Calculated properties

the gas-phase dissociative ionization e⁻ + Si(OMe)3(OAc) → Si(OMe)3⁺ + OAc + 2 e⁻ by B2GP-PLYP-D3(BJ)//ωB97X-D3(BJ) (remark: not checked against measurements) -> thermochemical threshold at 0 K 11.36 eV
gas-phase dissociative electron attachment e⁻ + PhCN → Ph + CN⁻, parent molecule: benzonitrile by ωB97M-V//ωB97X-D3(BJ) (remark: not checked against measurements) -> thermochemical threshold at 0 K 1.84 eV
the gas-phase dissociative ionization e⁻ + GeCl(OH)3 → Ge(OH)3⁺ + Cl + 2 e⁻ by ωB97M-V//ωB97X-D3(BJ) (remark: not checked against measurements) -> thermochemical threshold at 0 K 11.78 eV
the gas-phase ion-pair formation e⁻ + MoO(OMe)2 → MoO(OMe)⁻ + OCH3⁺ (rearranged) + e⁻ by ωB97M-V//ωB97X-D3(BJ) (remark: not checked against measurements; a ground state's spin is unsure) -> thermochemical threshold at 0 K 10.01 eV
dissociative attachment process e + WClBr2 → Cl⁻ + WBr2 in the gas phase by r2SCAN-D4//ωB97X-D3(BJ) (remark: not checked against measurements) -> thermochemical threshold at 0 K 0.93 eV
F⁺ fragment ion production via e⁻ + GeHF$_{2}$Cl → GeHFCl + F⁺ + 2e⁻ in the gas phase by r2SCAN-D4//ωB97X-D3(BJ) (remark: not checked against measurements) -> thermochemical threshold at 0 K 22.81 eV
the gas-phase dissociative ionization e⁻ + Ru(CO)(PMe3) → Ru(CO) + PMe3⁺ + 2 e⁻ by ωB97M-V//ωB97X-D3(BJ) (remark: not checked against measurements; a ground state's spin is unsure) -> thermochemical threshold at 0 K 9.36 eV
electron-impact ion-pair formation from gas-phase FeOBr$_{2}$ giving FeOBr⁺ and Br⁻ by PBE0-D3(BJ)//ωB97X-D3(BJ) (remark: not checked against measurements) -> thermochemical threshold at 0 K 8.66 eV
dissociative attachment process e + LaCl$_{3}$(PH$_{3}$) → Cl⁻ + LaCl$_{2}$(PH$_{3}$) in the gas phase by r2SCAN-D4//ωB97X-D3(BJ) (remark: not checked against measurements) -> thermochemical threshold at 0 K 1.77 eV
the gas-phase dissociative ionization e⁻ + TaH2F → TaHF + H⁺ + 2 e⁻ by PBE0-D3(BJ)//ωB97X-D3(BJ) (remark: not checked against measurements; a ground state's spin is unsure) -> thermochemical threshold at 0 K 16.84 eV
gas-phase dissociative electron attachment e⁻ + MgMe(NH2) → Mg(NH2) + CH3⁻ by B2GP-PLYP-D3(BJ)//ωB97X-D3(BJ) (remark: not checked against measurements) -> thermochemical threshold at 0 K 2.71 eV
electron-impact ion-pair formation from gas-phase IrO$_{2}$Br giving IrOBr⁺ and O⁻ by PBE0-D3(BJ)//ωB97X-D3(BJ) (remark: not checked against measurements) -> thermochemical threshold at 0 K 13.21 eV
F⁺ fragment ion production via e⁻ + SiF$_{2}$(NH$_{2}$)$_{2}$ → SiF(NH$_{2}$)$_{2}$ + F⁺ + 2e⁻ in the gas phase by CCSD(T)//ωB97X-D3(BJ) (remark: not checked against measurements) -> thermochemical threshold at 0 K 24.45 eV
the gas-phase dissociative ionization e⁻ + ZnEt(nPr) → ZnEt + nPr⁺ (rearranged) + 2 e⁻ by r2SCAN-D4//ωB97X-D3(BJ) (remark: not checked against measurements) -> thermochemical threshold at 0 K 9.86 eV
gas-phase dissociative electron attachment e⁻ + CoCl2(tmeda) → CoCl2⁻ + tmeda, tmeda: tetramethylethylenediamine by PBE0-D3(BJ)//ωB97X-D3(BJ) (remark: not checked against measurements) -> thermochemical threshold at 0 K -0.17 eV
the gas-phase dissociative ionization e⁻ + Pd(PF3)2 → Pd(PF3)⁺ + PF3 + 2 e⁻ by ωB97M-V//ωB97X-D3(BJ) (remark: not checked against measurements) -> thermochemical threshold at 0 K 9.56 eV
gas-phase dissociative ionization e⁻ + InMe2(AsH3) → InMe2 + AsH3⁺ + 2 e⁻ by ωB97M-V//ωB97X-D3(BJ) (remark: not checked against measurements) -> thermochemical threshold at 0 K 9.87 eV
gas-phase dissociative ionization e⁻ + GeMe3(CH2Ph) → GeMe3 + CH2Ph⁺ + 2 e⁻ by ωB97M-V//ωB97X-D3(BJ) (remark: not checked against measurements) -> thermochemical threshold at 0 K 10.15 eV
the gas-phase ion-pair formation e⁻ + ZnClI → ZnI⁺ + Cl⁻ + e⁻ by ωB97M-V//ωB97X-D3(BJ) (remark: not checked against measurements) -> thermochemical threshold at 0 K 9.03 eV
gas-phase ion-pair formation e⁻ + VO(OMe) → VO⁺ + OCH3⁻ + e⁻ by r2SCAN-D4//ωB97X-D3(BJ) (remark: not checked against measurements) -> thermochemical threshold at 0 K 9.88 eV
gas-phase ion-pair formation e⁻ + GeEt2Cl2 → GeEtCl2⁻ + C2H5⁺ + e⁻ by ωB97M-V//ωB97X-D3(BJ) (remark: not checked against measurements) -> thermochemical threshold at 0 K 8.32 eV
gas-phase dissociative electron attachment e⁻ + BMe2F → BMe2 + F⁻ by r2SCAN-D4//ωB97X-D3(BJ) (remark: not checked against measurements) -> thermochemical threshold at 0 K 3.84 eV
the gas-phase ion-pair formation e⁻ + AlH(OH2) → Al(OH2)⁺ + H⁻ + e⁻ by CCSD(T)//ωB97X-D3(BJ) (remark: not checked against measurements; a structure keeps a stray imaginary mode) -> thermochemical threshold at 0 K 7.48 eV
reaction GaBr$_{3}$(CO)(g) + e⁻ → GaBr$_{2}$(CO)⁺(g) + Br(g) + 2e⁻ by CCSD(T)//ωB97X-D3(BJ) (remark: not checked against measurements) -> thermochemical threshold at 0 K 10.88 eV